formula & symmetry & system & functional & remark & result & measured \\
\hline
Mn8FeGe7N16 & P2 & - & DFT (r2SCAN) & - & bulk modulus B 167 GPa & - \\
bismuth oxychloride (BiOCl) & R-3m & - & r2SCAN+rVV10 & - & ΔEf -1.34 eV atom⁻¹ & BiOCl (tetragonal, P4/nmm): formation enthalpy -1.268 eV/atom (298 K) \\
SrRh2O4 & Pnma & - & a learned potential, quasi-harmonic to first order, on a structure that the potential relaxed and DFT didn't & - & coefficient of linear thermal expansion parallel to c at 300 K (machine learning force field) 5.4 ppm/K & - \\
Ca2InO(OH)3 & P2_1/m & - & DFT (r2SCAN) & - & atomic volume 13.2 Å³/atom & - \\
Ta3Tc & P4/mmm & (114) surface & DFT (r2SCAN) & - & work function Φ 3.81 eV & - \\
Cu3Sc2AlO6 & P63/mcm & - & r2SCAN+U & - & D_calc 4.74 g/cm3; signed distance to the hull of all other phases (positive above) 33 meV per atom & - \\
HgZnTe2 & I-42d & - & r2SCAN+rVV10, harmonic & - & r2SCAN-calculated lowest optical vibrational frequency at Γ (minus sign for imaginary modes) 25 1/cm; highest optical phonon frequency at the Gamma point calculated with r2SCAN without LO/TO splitting 185 1/cm; ω_min at cell-doubling q-points (r2SCAN, negative if imaginary) 21 1/cm; r²SCAN minimum phonon frequency (negative if imaginary, otherwise set to 0) 0 1/cm; max. phonon freq. (r2SCAN) 196 1/cm; mode-averaged phonon frequency ω_avg from the r2SCAN meta-GGA 106 1/cm & - \\
2H-VS2 & P63/mmc & - & r2SCAN+rVV10 & - & total magnetic moment per atom 0.00 μB per atom & - \\
KZnGaSi3As2Se & P3m1 & - & DFT (r2SCAN) & - & total magnetic moment per atom 0.00 μB per atom & - \\
Rb3BaBi4O12 & P4/mmm & - & r2SCAN+rVV10 & - & net transport spin polarization along the majority-spin direction 0.00 %; root-mean-square band velocity at EF 9.82 10⁵ m/s; smallest principal value of the plasma frequency tensor 2.56 eV; bulk resistivity times mean free path, ρ0λ 59.8 10⁻¹⁶ Ω m²; ρ0λ along the optimal transport axis 54.5 10⁻¹⁶ Ω m²; resistivity times electron mean free path along the axis where the product is largest 74.5 10⁻¹⁶ Ω m² & - \\
ζ-niobium pentoxide & - & - & hybrid DFT (HSE06) & - & ΔEf -2.73 eV atom⁻¹ & Nb2O5 (phase not stated): formation enthalpy -462.96 kcal/mol (298 K) \\
ScTiNi2 & P4/mmm & spin-orbit: if heavy & r2SCAN with the coupling to phonons & - & r2SCAN electronic specific heat coefficient γ, including any spin-orbit correction 15.27 mJ/(mol K²) & - \\
Ca6N3IBr2 & P-3m1 & - & DFT (r2SCAN) & - & ΔEf -1.55 eV atom⁻¹ & - \\
Zr2TaB6 & P6/mmm & spin-orbit: if heavy & the Boltzmann equation for a metal (on r2SCAN's electron-phonon coupling, with PBEsol's spin-orbit correction) & - & ρph(300 K) 6.72 micro-ohm cm; electrical resistivity due to phonon scattering at 300 K in the direction of highest conductivity (r²SCAN plus any spin-orbit coupling correction) 6.05 micro-ohm cm; ρ_max/ρ_min over directions (r2SCAN, SOC-corrected where applicable) 1.43; electron MFP at 300 K (r²SCAN, incl. SOC correction if any) 17.2 nm; Drude relaxation time at 300 K (r2SCAN, with any spin-orbit correction) 17.0 fs; line resistivity at 8 nm linewidth and 300 K (square cross-section, r2SCAN with any spin-orbit coupling correction) 17.1 micro-ohm cm & - \\
PtTiO4 & I4_1md & temperature: 300 & DFT (r2SCAN) & - & lattice thermal conductivity along the most conductive direction at 300 K (BTE, r2SCAN) 16.50 W/m·K; direction-averaged phonon thermal conductivity of the isotopically pure crystal at 300 K from the Boltzmann transport equation with r2SCAN 14.98 W/m·K; Γ_4ph/Γ_total of heat-carrying phonons at 300 K (r2SCAN, BTE) 5.8 %; r2SCAN BTE mean free path Λ50 at 50% thermal conductivity accumulation at 300 K 65.3 nm; lattice contribution to the thermal conductivity along a at 300 K (Boltzmann transport, r2SCAN functional) 14.12 W/m·K; b-axis κl at T = 300 K obtained by solving the BTE with the r²SCAN functional 14.12 W/m·K & - \\
Cu6Cr3RhMo4O24 & R-3 & - & r2SCANh & - & largest atomic magnetic moment 2.36 Bohr magnetons; Js 0.09 T & - \\
Sc2Si3 & Fdd2 & - & DFT (r2SCAN) & - & London magnetic penetration depth of the defect-free crystal (r2SCAN plus any SOC correction) 79 nm; intrinsic coherence length ξ0 (r²SCAN, SOC-corrected where applicable) 2317 nm; electron–phonon coupling constant times mean square phonon energy (r2SCAN, including any spin–orbit correction) 295 meV²; Allen-Dynes logarithmic average frequency ωln (r2SCAN, any SOC correction included) 24.5 meV & - \\
CsGaHf2O6 & Immm & (010) surface & DFT (r2SCAN) & - & VBM depth below vacuum 3.63 eV & - \\
SrCaVMoO6 & P2_1 & - & r2SCAN+U & - & largest atomic magnetic moment 1.38 Bohr magnetons; Js 0.00 T; energy change from FM to the most stable non-FM ordering -37 meV per magnetic atom & - \\
ZnSc8Hf4Zr2N15 & I4/m & - & DFT (r2SCAN) & - & computed E_gap 0.00 eV & - \\
MnRuSn & F-43m & - & Meep, on r2SCAN & - & contrast for dense lines and spaces on the mask 96.6 %; mask-induced best-focus difference between two pitches 7.8 nm & - \\
Na2LuIn3Te6 & P-3m1 & spin-orbit: if heavy & the bands' velocities (r2SCAN, with PBEsol's spin-orbit correction) & - & unscreened plasma frequency (r2SCAN, spin-orbit corrected where applicable) 2.69 eV & - \\
NaCl-type scandium monosulfide(100) & - & - & DFT (r2SCAN) & - & work function Φ 2.73 eV & - \\
Ag2BiNi2V2O8(AsO4) & I4_1/acd & temperature: 300 & Boltzmann equation in r2SCAN+U & without scattering by spins & average lattice thermal conductivity at 300 K from the Boltzmann transport equation with r2SCAN+U 1.08 W/m·K; lowest directional κL at 300 K (r2SCAN+U, phonon BTE) 1.03 W/m·K; r2SCAN+U Boltzmann-transport phonon thermal conductivity anisotropy factor (highest/lowest direction) at T = 300 K 1.06 & - \\
BiSb3Te6 & C2/m & - & phonons at Γ and the response to a field (r2SCAN+rVV10) & - & static relative permittivity supplied to AMSET 118.1; effective PO phonon energy ħω_PO 17 meV & - \\
nickel phosphorus trisulfide (NiPS3) & C2/m & - & hybrid DFT (HSE06) & - & computed minimum direct energy gap 3.00 eV & optical gap 1.6 eV (monoclinic) \\
ScTa3C4 & Pm-3m & - & Meep, on r2SCAN & - & contrast for dense lines and spaces on the mask 95.7 %; mask-induced best-focus difference between two pitches 5.9 nm & - \\
Hf2ZrB4P & P-6m2 & - & DFT (r2SCAN) & - & atomic volume 11.9 Å³/atom & - \\
BiSbAs & P-3m1 & - & r2SCAN+rVV10 & - & ΔEf 0.01 eV atom⁻¹ & - \\
GaAl2Sb3 & Cc & - & AMSET without the carriers' screening of phonons (r2SCAN's bands fitted to HSE06's, with spin-orbit coupling) & - & μh (AMSET, 600 K) 226 cm²/Vs; peak thermoelectric power factor (PF) for holes calculated with AMSET at 600 K 34.5 μW/(cm K²); Seebeck coefficient calculated with AMSET at 600 K and a hole concentration of 10¹⁹ cm⁻³ 329 μV K⁻¹; p-type zT_max at 600 K for an assumed κ_lat 1.18; AMSET hole mobility along the second-best axis at 600 K 229 cm²/Vs; intrinsic hole–polar-phonon scattering rate at 600 K 17.4 per ps & - \\
ScAlBr4Cl2 & C2 & temperature: 300 & Boltzmann equation in r2SCAN+rVV10 & - & isotropically averaged lattice contribution to the thermal conductivity at 300 K (vdW-corrected r2SCAN) 2.07 W/m·K; κ_lat along the lowest-conductivity axis (T = 300 K, BTE, r²SCAN) 0.61 W/m·K; ratio of maximum to minimum directional lattice thermal conductivity at 300 K from the Boltzmann transport equation with the r2SCAN functional 5.02; mean phonon Γ/ω at 300 K (r2SCAN BTE) 2.93 %; relative coherence contribution to the lattice thermal conductivity at 300 K (BTE, r2SCAN) 6.26 % & - \\
Si17C18 & R3 & - & a fit to the RPA's screening (on r2SCAN's bands) & - & range-separation parameter μ 1.42 Å⁻¹ & - \\